| crystal | symmetry | system | theory | remark | result |
|---|---|---|---|---|---|
| amorphous indium gallium zinc oxide with an atomic ratio of In:Ga:Zn = 1:1:4 | - | Zn atom (neighbours O at 1.89, 2.01 and 2.46 Å; nearest metal Zn at 2.87 Å; 1.51 Å from the defect) with the most spin in its sphere at an O vacancy with one H 2.2 Å away (charge 0; as H on metal; the missing O was bonded to 4 Zn; the metals nearest to the vacant site are Zn at 1.5 Å, Zn at 2.3 Å, Zn at 2.9 Å, Zn at 3.1 Å and Zn at 3.2 Å) | HSE06 on r2SCAN geometries | not checked against measurements; a learned potential made the glass; it may ionize in a larger cell; the isotropic part lacks core polarization; this form is never the stable one in HSE06 | isotropic part of the ⁶⁷Zn hyperfine interaction 585 MHz; ⁶⁷Zn hyperfine principal value (smallest in magnitude) 574 MHz; intermediate-magnitude principal component of the zinc-67 hyperfine interaction 576 MHz; ⁶⁷Zn hyperfine tensor eigenvalue of greatest magnitude 603 MHz |
| third TS in the aqueous-phase acid hydrolysis of the Si-O bond of SiF₃-OSi(OH)₃ (a cluster model of SiO₂) with H₃O⁺ | - | 2 further explicit waters, etchant at 1 mol/L, associative path; at this point: H transfer | ωB97M-V/SMD//B3LYP-D4 | - | Si-O WBO (bond to leaving group) 0.47; IAO charge on the central Si atom 1.99 e; net atomic charge of the leaving O from IAO population analysis -0.91 e |
| bare a-Al₂O₃ | - | O atom (in C5H7O2; bonded to C, and to Al of the surface; one of 2 alike) of reacted acetylacetone (enol) (split into C5H7O2 (on Al) and H (on O)), surface concentration Γ = 0.90 nm⁻² | r2SCAN ΔSCF on r2SCAN+rVV10 geometries | one small patch, and a learned potential made the glass; other products may be lower | O 1s binding energy (referenced to the vacuum level of the adsorbate-free surface, calibrated to one measured line) 538.27 eV; XPS chemical shift of O 1s from the substrate component 1.40 eV; initial-state O 1s chemical shift referenced to the substrate signal 1.26 eV; final-state relaxation term in BE(O 1s) − BE(substrate O 1s) 0.14 eV |
| diamond-cubic Ge | Fd-3m | N on Ge's site next to Si on Ge's site, at the measured lattice, charge 0, spin 1/2, about Cs symmetry, nucleus: N with 1 Si at 1.80 Å and 2 Ge at 1.99 to 2.00 Å, part of the defect, 3.02 Å from the atom with the most spin | DFT-HSE06 | - | l = 1 component of the spin population in the atom's PAW sphere 0.048 electrons |
| interstitial C defect in the near-interface region of a SiO₂/4H-SiC(11̄00) stack | - | 1.1 Å past interface 1 into the amorphous SiO₂, for q = +2 bound to 1 C + 1 O, for q = -2 bound to 1 O | HISS | one site in one model; includes a wider rearrangement of the stack; its rebonding leaves an atom further out short of a bond; the same calculation in HSE06 missed its lab check | (+1/0) charge transition level above the VBM of 4H-SiC 1.94 eV; (0/-1) charge transition level above the VBM of 4H-SiC 3.05 eV |
| reaction SiCl4* → SiCl3* + Cl* on Si-terminated PtSi(011) (axes b < a < c) precovered with 5.1 Cl per nm² | - | supercell area of 1.58 nm² | optB88-vdW//rev-vdW-DF2 | the same calculation in rev-vdW-DF2 missed its lab check on clean surfaces' barriers; the surface itself rearranges; the layer rearranges into a higher form than its reference, and a lower one may exist; the barrier may be too high, as the path starts above the reactants' lowest state | reverse barrier referenced to the products adsorbed separately 0.77 eV |
| single layer of WSe₂ | - | one impact of a neutral 35 eV Ar atom, polar angle 0°, impact parameter 0.51 Å relative to the outermost Se and 1.48 Å relative to W 1.7 Å below the top, 0 K, depth referenced to the highest host atom (negative above) | r2SCAN molecular dynamics | one trajectory, not a mean | ΔE_pot(t = 45.1 fs) 18.18 eV; ΔE_pot(t = 55.9 fs) 12.82 eV; ΔE_pot(t = 66.1 fs) 10.36 eV; ΔE_pot(t = 75.8 fs) 10.65 eV; ΔE_pot(t = 85.5 fs) 11.71 eV; ΔE_pot(t = 126.8 fs) 18.19 eV |
| F⁻ attack, with NH₄⁺, on the Si-Si bond of Si(OH)F-Si in water, at an edge site of a ten-atom Si cluster capped with H that models a Si(100) surface | - | associative reaction path, 1 M etchant as a preformed complex, 3 added explicit waters | ωB97M-V/SMD//B3LYP-D4 | this method missed its lab check; the change with temperature is unreliable | Gibbs free energy barrier at 80 °C (largest rise from the reactants or any preceding minimum) 32.2 kJ mol⁻¹; log10 of the Eyring rate constant per bond (s⁻¹) at 80 °C and 1 M preassociated etchant 8.1 |
| amorphous Hf2Si2O5N2 | - | one H2O molecule | transition-state theory on PBE0-D3(BJ) on r2SCAN+rVV10 geometries | not checked against measurements; a learned potential made the glass; may hold only below about 10^-5 Pa; for the intact gas, which may also react with the glass; may be too low, as a cell with no path isn't counted; uncertain by an order of magnitude or more; a real film may be far more permeable; in some cells the gas reacts beyond the saddle, or a lower path may be missing | log10 of the permeation coefficient in mol/(m·s·Pa) (low-pressure limit, 25 °C, median of 4 cells) -49.8 |
| amorphous indium gallium zinc oxide with an atomic ratio of In:Ga:Zn = 3:2:1 | - | In atom (bonded to 5 O and 1 H; to 5 O without the defect; 1.85 Å from the defect) at an O vacancy holding two H (charge 0; as two H on metals; the missing O was bonded to 2 In, 1 Ga and 1 Zn; nearest metals Zn at 1.7 Å, Ga at 2.0 Å, In at 2.8 Å, In at 2.8 Å and In at 3.2 Å) | LAK on r2SCAN geometries | such values missed their lab check, which had only other elements; a learned potential made the glass; includes a lasting rearrangement of the glass | ¹¹⁵In nuclear quadrupole coupling constant (C_Q) -213 MHz |
| zinc blende GaP | F4̄3m, cubic | pair made of Te incorporated on the P sublattice and Cd incorporated on the Ga sublattice, charge 0, atom: Ga with 3 P at 2.33 to 2.34 Å and 1 Te at 2.60 Å, 2.6 Å from the defect | DFT-r2SCAN | - | ground-state partial charge on gallium from Bader analysis 0.76 e; change in Ga Bader charge relative to the perfect crystal -0.04 e |
| CH3 adsorbed on Si(111), with one H on each top Si atom | - | coverage 0.87 per nm², intact | r2SCAN+rVV10 | at best metastable, as a reacted form is lower in r2SCAN+rVV10; a bond of the surface opens | shortest bond length between an C atom of the adsorbate and an Si atom of the surface 1.89 Å; maximum adsorption-induced C–H bond length change 0.015 Å |